Computed values

BaSr2Zn2 intermetallic (C2/m) by DFT (r2SCAN) => formation energy -0.1 eV per atom
WFeB (tungsten iron boride) (Pnma) by DFT (r2SCAN) (remark: metallic, and in good metals electrons carry most of the heat) => bulk over shear modulus 1.62, longitudinal sound speed 6.27 km/s, transverse sound speed 3.65 km/s, mean sound speed 4.05 km/s, Debye temperature 552 K, minimum lattice thermal conductivity 1.6 W/(m K)
MgAg4Al2 intermetallic (I4/mmm) by DFT (r2SCAN) => colour CIELAB (L*) 87, colour CIELAB (a*) -1, colour CIELAB (b*) 3, colour CIELAB (C*) 3
neodymium oxyselenide (Nd2O2Se) (P-3m1) by DFT (r2SCAN) => field gradient Vzz (O) -1.59 ×10²¹ V/m², field gradient's asymmetry (O) 0.00, quadrupole coupling size (O) 0.987 MHz, highest NQR line (O) 0.296 MHz, field gradient Vzz (Se) 4.66 ×10²¹ V/m², field gradient's asymmetry (Se) 0.00
Cs2Na2NpS4 (cesium sodium neptunium sulfide) (C2/m) by r²SCAN+rVV10 shifted to the HSE06 gap => refractive index at 589 nm (at 10° from c) 2.06, refractive index at 589 nm (nearly perpendicular to the ac plane) 2.17, refractive index at 589 nm (at 31° from a) 2.18
KLiRuCl6 (potassium lithium ruthenium chloride) (P-31c) by r²SCAN+rVV10 => mean spins with what they induce (Ru) 2 μB
LiNpBr5 (lithium neptunium bromide) (C2/c) by r²SCAN+rVV10 => distance to the next valence band of its spin 0.01 eV
Ba1 Hf1 O7 Si2 (C2) by r²SCAN shifted to the HSE06 gap => onset of direct absorption at 1 per μm 6.79 eV, calculated onset above band gap 0.11 eV, onset of direct absorption at 10 per μm 7.04 eV, direct absorption at 589 nm 0.00 per μm, efficiency of an ideal solar cell 0.5 μm thick by direct absorption 0.0 %
K1 Lu1 Po2 (P6_3/mmc) by r²SCAN+SOC => valence spin splitting 0.00 meV, valence spin splitting coefficient α 0.00 eV Å, conduction spin splitting 0.00 meV, conduction spin splitting coefficient α 0.00 eV Å
NbGaSb (niobium gallium antimonide) (P4/nmm) by DFT (r2SCAN) => absorption of a small sphere in water (400 to 700 nm) 8.4 μm²/μm³, absorption of a small sphere in water (700 to 1350 nm) 6.5 μm²/μm³
caesium graphite (CsC8) (P6/mmm) by DFT (r2SCAN) => interband ε2 (0.5 eV) 23, interband ε2 (0.75 eV) 5.0, interband ε2 (1 eV) 2.4, interband ε2 (1.25 eV) 1.1, interband ε2 (1.5 eV) 0.68, interband ε2 (2 eV) 0.35
MgCuIn intermetallic (Pnma) by DFT (r2SCAN) => nearest neighbours (Cu–In) 2.61 Å, nearest neighbours (Mg–Cu) 2.66 Å